According to DD-r²SCANH, a Sb atom occupying a Ge lattice site (Sb(Ge)) in Ge1 O2 [I-4, No. 82] (1-in-12 replacement) has a computed gap between filled and empty levels of 4.427 eV, a net spin moment of the cell of 1 μB and a largest spin moment on one atom of 0.247 μB. According to DFT (LDA), Bi8 Cl1 Se5 [R-3m, No. 166] (far configuration) has a computed gap between filled and empty levels of 0.000 eV.